NaSbSeTe(11-20) [R3m] (6.3 Å slab) was studied in SCAN (remark: doubtful: it includes the strain energy of another functional's geometry), where its specific surface energy equals 0.47 J/m².
CdHgTe2(11-20) [P3m1] (9.2 Å slab) was studied in SevenNet-l3i5 (machine-learned potential), where its specific surface energy equals 0.10 J/m².